DFT results

TaFe [Pm-3m] was studied in EAM (force field), where its volume equals 13.8 Å³/atom.
Within PBE, a thin film exposing the (001) face of TeO2 (approx. thickness 9 Å, Si instead of the outermost Te) is found to have an electron affinity of 3.85 eV.
Within PBEsol, Si5C4Ge [Cm] is found to have a lattice constant a of 10.76 Å, a lattice constant b of 3.155 Å and a lattice constant c of 8.003 Å.
Within rSCAN, a (0001)-oriented 4H-Ge surface [P63/mmc] (13.3 Å film with H-terminated surfaces) is found to have an ionization potential of 4.60 eV.
a (11-20)-oriented 2H-SiGe surface (5.9 Å film with H-terminated surfaces) was studied in rev-vdW-DF2 (remark: doubtful: it includes the strain energy of another functional's geometry), where its surface energy relative to the bulk and H2 molecules equals 0.370 J/m².
Within r2SCAN, RbKTiCl6 [F-43m] is found to have a calculated widest gap near the Fermi level of 2.421 eV and a calculated gap between filled and empty levels of 2.421 eV.
YFe2Si2 [I4/mmm] was studied in r2SCAN, where its density of states within about 0.2 eV of the Fermi level equals 0.825 states/eV per atom.
CsSrI3 [P1] was studied in PBE, where its density equals 3.635 g/cm³, its mean distance to the nearest neighbour equals 3.408 Å, its lattice constant a equals 6.493 Å, its lattice constant b equals 6.497 Å, its lattice constant c equals 6.511 Å and its mean distance from I to its 2 nearest neighbours equals 3.253 Å. In experiments on CsSrI3 (Cmcm), the density is 4.25 g/cm³ (single crystal, Eu-doped).
a (110)-oriented PtSn4-type IrSn4 surface (slab thickness = 8.5 Å) was studied in PBE, where its mean distance to the nearest neighbour equals 2.692 Å, its distance between the film's outermost nuclei equals 7.534 Å and its shortest distance between two atoms equals 2.664 Å.
Within r2SCAN, Li6VBr7Cl [I4mm] is found to have a density of 3.586 g/cm³, a mean distance to the nearest neighbour of 2.646 Å, a lattice constant a of 7.638 Å, a lattice constant c of 10.91 Å, a mean distance from Cl to its 5 nearest neighbours of 2.628 Å and a mean distance from Br to its 5 nearest neighbours of 2.707 Å.
The neutral point defect Au_{Cu} (11-fold site) in Au3Cu3Sn2 [Amm2] (32 atoms per supercell) was studied in LDA, where its mean outward shift of the defect site's first shell of neighbours equals 0.076 Å and its largest shift of a host atom equals 0.369 Å.
In2Ga2TeS3 [R3m] was studied in PBEsol+D3(BJ) (remark: doubtful: it includes the strain energy of another functional's geometry), where its formation energy equals -0.45 eV/atom.
The point defect Mo_{Hf} in HfZrTiN3 [P3m1] (substitution level 1/4) was studied in PBEsol, where its lattice constant a equals 3.123 Å, its lattice constant c equals 7.622 Å, its mean distance from the doped site to its 6 nearest neighbours equals 2.237 Å and its change in volume per atom equals -1.223 %.
Within r2SCAN, a (010)-oriented AlBN2 surface [Pmc21] (slab thickness = 10.1 Å) is found to have a surface energy of 3.04 J/m2.
The neutral point defect Vac_{Ga} in GaAs [P3m1] (36-atom host supercell, Ga-rich regime) was studied in MACE-MPA-0+D3(BJ) (machine-learned potential), where its formation energy equals 2.54 eV.
Within PBE, the (11-20) surface of Li2Zn [R3m] (5.7 Å film) is found to have a density of states within about 0.2 eV of the Fermi level of 0.403 states/eV per atom.
A neutral Sb-on-S antisite in BiSbSTe2 [R3m] (35-atom cell) was studied in LDA, where its calculated gap between filled and empty levels equals 0.000 eV.
The point defect N_{C} in SnSi3C4 [P-43m] (substitution level 1/16) was studied in PBE (remark: doubtful), where its net spin moment of the cell equals 0.099 μB and its largest spin moment on one atom equals 0.003 μB.
Within SevenNet-0 (machine-learned potential), a (11-20)-oriented PdNiSi surface [P3m1] (slab thickness = 7.9 Å) is found to have a surface energy of 1.09 J/m2.
a (11-20)-oriented Ga2NP surface [R3m] (slab thickness = 7.1 Å) was studied in PBE+D3(BJ) (remark: doubtful: it includes the strain energy of another functional's geometry), where its surface energy equals 0.77 J/m2.
AlIn2GaP4 [P-42m] was studied in PBEsol, where its hole mass (harmonic mean over directions) equals 0.208 m_e, its highest zone-centre vibration of the computed cell equals 404.1 cm⁻¹ and its energy of mixing from In3GaP4 and Al3GaP4 in the P-43m structure equals 6.957 meV/atom.
Hf2ZrWO8 [P-4m2] was studied in r2SCAN+D3(BJ), where its volume equals 10.7 Å³/atom.
The (110) surface of TlAs [F-43m] (6.7 Å film) was studied in r2SCAN (remark: doubtful: it includes the strain energy of another functional's geometry), where its surface energy equals 0.41 J/m2.
Within PBE0@PBE, the (010) surface of SnSiO4 [Cmmm] (6.4 Å film) is found to have a calculated band gap of 4.31 eV.